First-principles data

When Ta4As5P3 in P1, triclinic is calculated with DFT (LDA), the mixing enthalpy with respect to C2/m TaAs2 and C2/m TaP2 is 13.13 meV per atom.